Formula & Case & Theory & Remark & Result \\
\hline
antipolar orthorhombic (Pbca) ZrO2 with Ba on 3.12% of the cation sites and Mo on 3.12% of the cation sites & stress-free, one quasi-random Zr30BaMoO64 cell & r²SCAN+rVV10 & - & ECN(Ba) 7.0; mean bond length at Ba sites 2.512 Å; ECN(Zr) 6.7; mean bond length at Zr sites 2.149 Å; ECN(Mo) 6.2; mean bond length at Mo sites 1.972 Å \\
t-Hf0.75Zr0.25O2:Ba (P42/nmc) with 6.25% Ba on the cation sublattice and 3.12% charge-compensating V_O on the O sublattice & stress-free, one quasi-random Hf23Zr7Ba2O62 cell & r²SCAN+rVV10 & the tetragonal cell is distorted, and is tetragonal only on average & ECN(Ba) 7.4; mean bond length at Ba sites 2.609 Å; ECN(Hf) 6.6; mean bond length at Hf sites 2.137 Å; ECN(Zr) 6.5; mean bond length at Zr sites 2.138 Å \\